Calculated properties

Task: estimate the PBEsol+D3(BJ) result for neutral gallium on the indium site in indium gallium aluminum antimonide (In2GaAl3Sb6) (Pmm2) (48-atom cell, from the pure elements) (remark: doubtful: it includes the strain energy of another functional's geometry).
Answer: formation energy 0.00 eV

Task: estimate the hybrid DFT (HSE06) result for a neutral Cu-on-Sn antisite (next to 2 Au, 2 Cu and 8 Pd) in Pd6AuCu2Sn3 (Pmmm) (24-atom cell, from the pure elements) (remark: doubtful: it includes the strain energy of another functional's geometry).
Answer: formation energy 0.62 eV

Q: What does DFT (r2SCAN) give for a neutral Al-on-Pt antisite in Mo6PtAl (P-4m2) (32-atom cell, from the pure elements)?
A: The formation energy is -0.58 eV.

Task: estimate the DFT-PBEsol result for a neutral O interstitial in Fe2Co2PtNi3 (Pmm2) (32-atom cell, from the pure elements).
Answer: formation energy -0.10 eV

Q: What does PET-OMAD-S (machine-learned potential) give for a neutral Pt vacancy (next to 4 Pt and 4 Zn) in La2Pt5Zn5 (Pmmm) (24-atom cell, from the pure elements)?
A: The formation energy is 1.54 eV.

Task: estimate the SevenNet-0 (machine-learned potential) result for the neutral cadmium vacancy (site 2 of 2) in magnesium cadmium zinc selenide (Mg3Cd2ZnSe6) (P3m1) (48-atom cell, from the pure elements).
Answer: formation energy 2.42 eV

Task: estimate the vdW-DF-cx result for the neutral germanium vacancy (site 1 of 7) in ordered Sn0.125Ge0.875Se0.375Te0.625 (Pm) (32-atom cell, from the pure elements) (remark: doubtful: it includes the strain energy of another functional's geometry).
Answer: formation energy 0.66 eV

Task: estimate the DFT-PBEsol result for neutral calcium on the silver site in Ca-Ag compound Ca2Ag (Pnma) (24-atom cell, Ca-rich).
Answer: formation energy 0.99 eV

Q: What does DFT (r2SCAN) give for the neutral palladium vacancy (6-fold site) in Sr-Pd-Au compound Sr3Pd8Au (C2/m) (36-atom cell, from the pure elements)?
A: The formation energy is 0.82 eV.

Task: estimate the r2SCAN+D3(BJ) result for neutral bismuth on the tellurium site (site 3 of 8) in Bi2Sb4SeTe8 (P3m1) (45-atom cell, from the pure elements).
Answer: formation energy 1.25 eV

Q: What does DFT-PBEsol give for the neutral tantalum vacancy in zirconium tantalum silicide (Zr3TaSi2) (Fmm2) (36-atom cell, from the pure elements)?
A: The formation energy is 3.86 eV.

Q: What does PET-OMat-S (machine-learned potential) give for neutral iron on the silicon site in zirconium iron silicide (ZrFe10Si2) (C2/m) (26-atom cell, from the pure elements)?
A: The formation energy is 1.50 eV.

Q: What does hybrid DFT (HSE06) give for the neutral lanthanum vacancy in lanthanum ruthenium platinum arsenide (La2RuPt3As4) (P-4m2) (30-atom cell, from the pure elements) (remark: doubtful: it includes the strain energy of another functional's geometry)?
A: The formation energy is 4.68 eV.

Q: What does DFT (LDA) give for a neutral Al vacancy (site 1 of 3) in ScGa4Al3N8 (Cm) (32-atom cell, from the pure elements) (remark: doubtful: it includes the strain energy of another functional's geometry)?
A: The formation energy is 8.52 eV.

Q: What does DFT (LDA) give for a neutral O vacancy (site 1 of 10) in Ta3NbO10 (P1) (28-atom cell, from the pure elements) (remark: doubtful: it includes the strain energy of another functional's geometry)?
A: The formation energy is 7.10 eV.

Task: estimate the PET-OMat-S (machine-learned potential) result for a neutral native germanium interstitial in Ti4GeC2P (P-6m2) (32-atom cell, from the pure elements).
Answer: formation energy 2.68 eV

Q: What does DFT-PBEsol give for neutral rhodium on the nickel site in Mg-Rh-Ni-In compound MgRh4NiIn2 (P4/mmm) (32-atom cell, from the pure elements)?
A: The formation energy is 0.35 eV.

Task: estimate the PET-OMat-S (machine-learned potential) result for the neutral tin vacancy in palladium tin silicide (Pd5SnSi) (P4/mmm) (28-atom cell, from the pure elements).
Answer: formation energy 2.88 eV

Task: estimate the DFT (LDA) result for the neutral phosphorus vacancy (next to 4 Sc, 4 Ti and 1 Zr) in scandium zirconium titanium phosphide (ScZrTi2P2) (I4mm) (30-atom cell, from the pure elements) (remark: doubtful: it includes the strain energy of another functional's geometry).
Answer: formation energy 5.13 eV

Q: What does r2SCAN+D3(BJ)+SOC give for neutral platinum on the silicon site in PtSiSb (Pbca) (24-atom cell, from the pure elements) (remark: doubtful: it includes the strain energy of another functional's geometry)?
A: The formation energy is 2.07 eV.

Task: estimate the DFT (r2SCAN) result for a neutral N interstitial in CaLa2Zn (P4/mmm) (32-atom cell, from the pure elements).
Answer: formation energy -2.82 eV

Task: estimate the PET-OMAD-S (machine-learned potential) result for a neutral Ga vacancy in AgGa2Al5 (C2/m) (32-atom cell, from the pure elements).
Answer: formation energy 0.46 eV

Task: estimate the SevenNet-l3i5 (machine-learned potential) result for the neutral tellurium vacancy (site 3 of 4) in Pb6SSeTe4 (P1) (36-atom cell, from the pure elements).
Answer: formation energy 1.39 eV

Q: What does DFT (LDA) give for the neutral vanadium vacancy (site 3 of 5) in vanadium copper germanide (V12CuGe3) (Pmmm) (32-atom cell, from the pure elements) (remark: doubtful: it includes the strain energy of another functional's geometry)?
A: The formation energy is 2.39 eV.

Task: estimate the DFT (r2SCAN) result for the neutral silver vacancy in Mg2AgO6I (R3) (40-atom cell, from the pure elements).
Answer: formation energy 0.91 eV

Q: What does PET-OMat-S (machine-learned potential) give for a neutral Si interstitial in IrPtSi (F-43m) (48-atom cell, from the pure elements)?
A: The formation energy is -0.06 eV.

Task: estimate the MACE-MPA-0 (machine-learned potential) result for neutral germanium on the iron site in iron aluminum germanide (FeAlGe) (I4mm) (27-atom cell, from the pure elements).
Answer: formation energy 3.25 eV

Task: estimate the DFT (r2SCAN) result for the neutral oxygen vacancy (next to 2 O, 1 Ru and 2 W) in ruthenium tungsten oxide (RuWO5) (Pmma) (28-atom cell, from the pure elements).
Answer: formation energy 3.80 eV

Task: estimate the PET-OMat-S (machine-learned potential) result for neutral niobium on the barium site in barium lanthanum niobium oxide (Ba2LaNbO6) (R-3) (30-atom cell, from the pure elements).
Answer: formation energy 4.08 eV

Q: What does AM05 give for the neutral boron vacancy in niobium vanadium boride (NbVB) (I4/mmm) (30-atom cell, from the pure elements) (remark: doubtful: it includes the strain energy of another functional's geometry)?
A: The formation energy is 3.57 eV.

Q: What does hybrid DFT (HSE06) give for the neutral germanium vacancy (4-fold site) in strontium iridium aluminum germanide (Sr2Ir4AlGe3) (P-4m2) (30-atom cell, from the pure elements) (remark: doubtful: it includes the strain energy of another functional's geometry)?
A: The formation energy is 2.78 eV.

Task: estimate the MS1 result for neutral gold at an interstitial site in NaCl-type indium monoarsenide (32-atom cell, As-rich) (remark: doubtful: it includes the strain energy of another functional's geometry).
Answer: formation energy -0.16 eV